Calculated properties

Compound & System & Method & Remark & Result \\
\hline
Al(N(CH3)2)2(Me-amd) adsorbate on the (Al,Co)-terminated CoAl(110) slab & Me-amd: N,N'-dimethylacetamidinate & detailed balance with unit sticking on optB88-vdW//rev-vdW-DF2 & the same calculation in rev-vdW-DF2 missed its lab check on binding energies & log10 k_des (s⁻¹) at 200 °C -1.4; log10 k_des (s⁻¹) at 300 °C 2.7 \\
Al(N(CH3)2)2Cl* on Al-terminated Ni2Al3(10-11) & - & detailed balance with unit sticking on optB88-vdW//rev-vdW-DF2 & the same calculation in rev-vdW-DF2 missed its lab check on binding energies & log10 k_des (s⁻¹) at 200 °C -16.2; log10 k_des (s⁻¹) at 300 °C -9.9; log10 k_des (s⁻¹) at 400 °C -5.5 \\